[LDA] Zr₃S₂Se₄, two-dimensional (2D) nanosheet, same cell size and shape as Sn₃S₂Se₄: electron affinity χ = 5.36 eV
[PBEsol] ordered Hf₀.₅Zr₀.₅S₀.₇₅Se₁.₂₅, two-dimensional (2D) nanosheet: electron affinity χ = 5.21 eV
[rVV10] PbSe, two-dimensional (2D) nanosheet: electron affinity χ = 3.43 eV
[LDA] ordered MoS₁.₅Se₀.₅, two-dimensional (2D) nanosheet (remark: doubtful): electron affinity χ = 4.02 eV
[PBEsol] SnPt₂Se₆, two-dimensional (2D) nanosheet: electron affinity χ = 4.45 eV
[PBEsol] GaTe, sheet, +3% biaxial strain in its plane: electron affinity χ = 4.03 eV
[r2SCAN] ordered Hf₀.₅Zr₀.₅SSe, two-dimensional (2D) nanosheet: electron affinity χ = 5.27 eV
[PBE+U] VSSe, sheet, -1% biaxial strain in its plane (remark: doubtful): electron affinity χ = 6.20 eV
[PBEsol] HfS3, sheet, +2.4% biaxial strain in its plane: electron affinity χ = 4.86 eV
[PBE] InS, sheet, +0.75% uniaxial strain in its plane, at right angles to a shortest lattice vector: electron affinity χ = 4.69 eV
[r2SCAN] Bi₂Se₂Te, two-dimensional (2D) nanosheet, ε_biax = +1.6% in plane: electron affinity χ = 4.80 eV
[LDA] SnS2, sheet: electron affinity χ = 5.52 eV
[PBEsol] SnSb₂Te₄, two-dimensional (2D) nanosheet, ε_biax = +2.4% in plane: electron affinity χ = 4.74 eV
[PBEsol] GeSe, two-dimensional (2D) nanosheet, +4.8% uniaxial strain along the shortest lattice vector, other dimensions fixed: electron affinity χ = 3.77 eV
[PBEsol] ordered Hf₀.₅Zr₀.₅NBr, two-dimensional (2D) nanosheet: electron affinity χ = 4.43 eV
[HSE06] Ga2TeSe, sheet (remark: doubtful): electron affinity χ = 3.36 eV
[HSE06@PBE] ZnO, sheet, +0.75% biaxial strain in its plane: electron affinity χ = 3.19 eV
[RPBE+D3] BiSbSeTe2, sheet, +1.6% uniaxial strain in its plane, at right angles to a shortest lattice vector (remark: doubtful): electron affinity χ = 4.49 eV
[RPBE] ScSbSeTe₂, two-dimensional (2D) nanosheet, uniaxially strained by +1% along a shortest lattice vector (remark: doubtful): electron affinity χ = 4.74 eV
[LAK] WSSe, two-dimensional (2D) nanosheet, ε_biax = +1.6% in plane (remark: doubtful): electron affinity χ = 3.76 eV
[r²SCAN+rVV10] InTe, sheet: electron affinity χ = 3.74 eV
[SCAN] Ga2Sb2S3Te3, sheet (remark: doubtful): electron affinity χ = 4.50 eV
[LDA] GeSSe, two-dimensional (2D) nanosheet, same cell size and shape as PtSSe (remark: doubtful): electron affinity χ = 6.33 eV
[PBE] Sb₂S₃, two-dimensional (2D) nanosheet, uniaxially strained by -1.6% along a shortest lattice vector: electron affinity χ = 5.12 eV